OSnTi₃ [Pm3̄m] by r2SCAN, with independent particles → optical constant k of the film at 193 nm 2.30, optical constant n of the film at a wavelength of 193 nm 1.35, layer thickness d (OD = 3, λ = 193 nm) 48 nm
CuO₂Pd [Pmna] by r2SCAN with the gap of HSE06, with independent particles → optical constant k of the film at 193 nm 0.99, optical constant n of the film at a wavelength of 193 nm 1.73, layer thickness d (OD = 3, λ = 193 nm) 107 nm